Formula & Symmetry & System & Method & Remark & Result \\
\hline
YNiCuZn & R3m, No. 160 & under uniaxial strain of +2% in the [11$\bar{2}$0] direction & r²SCAN & - & density of electronic states g(E) within roughly 0.2 eV on either side of the Fermi level 0.541 states/eV per atom; Fermi-surface average of v$_{F}$ 5.389 10⁵ m/s; elastic strain energy 2.401 meV atom⁻¹; stress along the uniaxial loading direction (positive for tension) 2.354 GPa \\
CaBe2Ge2-type YIr$_{2}$Si$_{2}$ & - & under uniaxial strain of +1.2% in the [001] direction & revTPSS & - & density of electronic states g(E) within roughly 0.2 eV on either side of the Fermi level 0.519 states/eV per atom \\
ordered YSe$_{0.8}$S$_{0.2}$ & I4/mmm, No. 139 & keeping the La$_{5}$Se$_{4}$S lattice & OFR2 & - & density of electronic states g(E) within roughly 0.2 eV on either side of the Fermi level 0.614 states/eV per atom \\
FeNiSb & P$\bar{6}$2m, No. 189 & - & GGA-PBEsol & not the ground state & density of electronic states g(E) within roughly 0.2 eV on either side of the Fermi level 0.889 states/eV per atom; spin polarization ratio near the Fermi energy -59.45 %; highest spin magnetic moment among all atomic sites 2.154 μB; magnetocrystalline anisotropy energy (positive for an easy axis) -0.156 meV atom⁻¹; magnetocrystalline anisotropy constant K (K > 0 for an easy axis) -1.724 MJ/m³; orbital magnetic moment of the most magnetic element 0.089 μB \\
Ti3Te4 & C2/m & - & rSCAN & - & density of electronic states g(E) within roughly 0.2 eV on either side of the Fermi level 0.844 states/eV per atom \\
Rh$_{8}$Cu & I4/mmm, No. 139 & at a pressure of 4 GPa & vdW-DF2 & - & density of electronic states g(E) within roughly 0.2 eV on either side of the Fermi level 2.011 states/eV per atom \\
CrNi$_{6}$P & P4/mmm, No. 123 & - & r²SCAN & doubtful & density of electronic states g(E) within roughly 0.2 eV on either side of the Fermi level 0.954 states/eV per atom; spin polarization ratio near the Fermi energy 4.89 % \\
WIrNi$_{2}$Ge$_{2}$ & P4mm, No. 99 & - & GGA-PBEsol & - & density of electronic states g(E) within roughly 0.2 eV on either side of the Fermi level 0.729 states/eV per atom \\